crystal, symmetry, case, method, remark, result
Cu₂CdSn₀.₂₅Ge₀.₇₅Se₄, "I4̄2m, No. 121", substitutionally disordered alloy, r2SCAN, -, average first-neighbour Sn–Se interatomic distance 2.57 Å; average first-neighbour Ge–Se interatomic distance 2.41 Å
RbLiMoO4, Cc, Rb vacancy, r²SCAN with HSE06 band edges, further charges may be stable, "zero-phonon line energy E_ZPL for capture of an electron by the defect with charge 0 4.63 eV; lattice relaxation energy for electron capture by the 0 charge state 0.94 eV; mean phonon energy Eph for capture of an electron by the 0 charge state 77 meV; classical barrier for nonradiative electron capture in the 0 charge state 3.62 eV; Eem (radiative e⁻ capture, initial charge 0) 3.69 eV; emission FWHM at 300 K for electron capture in charge state 0 0.67 eV"